According to RPBE, a single Co adatom on the Cu(100) surface whose outermost layer is one-quarter Mn (remark: the same calculation in r2SCAN+rVV10 missed its lab check on metal adatoms; the added element's arrangement is assumed) has an adatom adsorption energy, E_ads = E(slab+atom) − E(slab) − E(atom) of -2.839 eV. According to PBEsol, a W adatom on Pt(111) (remark: the same calculation in r2SCAN+rVV10 missed its lab check on metal adatoms) has an adatom adsorption energy, E_ads = E(slab+atom) − E(slab) − E(atom) of -7.061 eV. According to rev-vdW-DF2, a single Si adatom on monolayer MoS2 (remark: not checked against measurements; functionals disagree on its spin) has an adatom adsorption energy, E_ads = E(slab+atom) − E(slab) − E(atom) of -1.531 eV. According to r2SCAN+rVV10, a single Nb adatom on Co(0001) (remark: this method missed its lab check on metal adatoms) has an adatom adsorption energy, E_ads = E(slab+atom) − E(slab) − E(atom) of -5.508 eV. According to PBEsol, a single Mo adatom on W(110) covered by one pseudomorphic Pt layer (remark: the same calculation in r2SCAN+rVV10 missed its lab check on metal adatoms; functionals disagree on its spin; the added element's arrangement is assumed) has an adatom adsorption energy, E_ads = E(slab+atom) − E(slab) − E(atom) of -4.400 eV. At the r2SCAN+rVV10 level, an isolated Pt adatom on clean β-Mo2N(001) (remark: this method missed its lab check on metal adatoms; the slab's magnetism may be an artefact) shows an adatom adsorption energy, E_ads = E(slab+atom) − E(slab) − E(atom) of -6.126 eV. According to r2SCAN+rVV10, an isolated Cu adatom on the bare AlN(10-10) surface (remark: this method missed its lab check on metal adatoms) has an adatom adsorption energy, E_ads = E(slab+atom) − E(slab) − E(atom) of -2.494 eV. At the PBEsol level, a single Ru adatom on the Mo(110) surface whose outermost layer is one-quarter Ti (remark: the same calculation in r2SCAN+rVV10 missed its lab check on metal adatoms; the added element's arrangement is assumed) shows an adatom adsorption energy, E_ads = E(slab+atom) − E(slab) − E(atom) of -7.221 eV. According to r2SCAN+rVV10, a single Co adatom on the Ru(0001) surface whose outermost layer is one-quarter Ni (remark: this method missed its lab check on metal adatoms; the added element's arrangement is assumed) has an adatom adsorption energy, E_ads = E(slab+atom) − E(slab) − E(atom) of -3.966 eV. At the PBEsol level, Ir adatom (single) on Ir(111), top layer Ir_3Au in composition (remark: the same calculation in r2SCAN+rVV10 missed its lab check on metal adatoms; the added element's arrangement is assumed) shows an adatom adsorption energy, E_ads = E(slab+atom) − E(slab) − E(atom) of -6.326 eV. At the HSE06+D3(BJ)//r2SCAN+rVV10 level, an isolated Ir adatom on Cl-terminated Si(100)-(2×1) (one Cl per dimer atom) (remark: the same calculation in r2SCAN+rVV10 missed its lab check on metal adatoms; the adatom is metastable, as it's lower once it enters or rearranges the surface; it lies within the top layers, so is no ordinary adatom) shows an adatom adsorption energy, E_ads = E(slab+atom) − E(slab) − E(atom) of -5.487 eV. According to r2SCAN+rVV10, a single Co adatom on one layer of pseudomorphic Ti on Ta(110) (remark: this method missed its lab check on metal adatoms; functionals disagree on its spin; the added element's arrangement is assumed) has an adatom adsorption energy, E_ads = E(slab+atom) − E(slab) − E(atom) of -4.284 eV. According to PBEsol, an individual gold atom on a bare (0001)-oriented alpha-Al2O3 substrate (remark: the same calculation in r2SCAN+rVV10 missed its lab check on metal adatoms) has an adatom adsorption energy, E_ads = E(slab+atom) − E(slab) − E(atom) of -1.010 eV. According to r2SCAN+rVV10, a Ru adatom on Au(111) (remark: this method missed its lab check on metal adatoms) has an adatom adsorption energy, E_ads = E(slab+atom) − E(slab) − E(atom) of -3.263 eV. At the PBEsol level, a single Ir adatom on Ti(0001) (remark: the same calculation in r2SCAN+rVV10 missed its lab check on metal adatoms; the program warned about an electronic state) shows an adatom adsorption energy, E_ads = E(slab+atom) − E(slab) − E(atom) of -9.241 eV. At the RPBE level, a Sb adatom on Ag(111) (remark: not checked against measurements) shows an adatom adsorption energy, E_ads = E(slab+atom) − E(slab) − E(atom) of -2.042 eV. According to RPBE, an isolated Rh adatom on the bare NiAl(110) surface (remark: the same calculation in r2SCAN+rVV10 missed its lab check on metal adatoms) has an adatom adsorption energy, E_ads = E(slab+atom) − E(slab) − E(atom) of -4.104 eV. According to RPBE, a single Ta adatom on bare θ-TaN(0001), ending in Ta (remark: the same calculation in r2SCAN+rVV10 missed its lab check on metal adatoms) has an adatom adsorption energy, E_ads = E(slab+atom) − E(slab) − E(atom) of -6.182 eV. At the rev-vdW-DF2 level, an isolated Cr adatom on the bare TiN(100) surface (remark: the same calculation in r2SCAN+rVV10 missed its lab check on metal adatoms; the program warned about an electronic state) shows an adatom adsorption energy, E_ads = E(slab+atom) − E(slab) − E(atom) of -1.581 eV. According to r2SCAN+rVV10, a Ru adatom on Hf(0001) (remark: this method missed its lab check on metal adatoms; the slab's magnetism may be an artefact) has an adatom adsorption energy, E_ads = E(slab+atom) − E(slab) − E(atom) of -6.545 eV. At the r2SCAN+rVV10 level, a single Ru adatom on monolayer WS2 (remark: this method missed its lab check on metal adatoms) shows an adatom adsorption energy, E_ads = E(slab+atom) − E(slab) − E(atom) of -2.520 eV.